First-principles data

According to HISS, interstitial H near the interface of amorphous Al2O3 on amorphous InGaZn4O7 (3.9 Å into the amorphous InGaZn4O7 from interface 2, bonded to 1 O at charge +1, bonded to 1 In + 1 Zn at charge -1) (remark: one site in one model; a metastable level in HSE06; its depth differs with its charge; the same calculation in HSE06 missed its lab check) has a 0/-1 trap level above the valence band edge of amorphous InGaZn<sub>4</sub>O<sub>7</sub> of 1.56 eV.
At the HISS level, an O vacancy with added H near the interface of amorphous HfO2 on amorphous InGaZn4O7 (0.9 Å into the amorphous InGaZn4O7 from interface 2) (remark: one site in one model; the glass itself may hold the carrier; the passivant doesn't stay bonded at the defect; a nearby site is lower; a lower state of another sort isn't counted; includes a wider rearrangement of the stack; its depth differs with its charge; the same calculation in HSE06 missed its lab check) shows a +3/+2 trap level above the valence band edge of amorphous InGaZn<sub>4</sub>O<sub>7</sub> of 0.76 eV.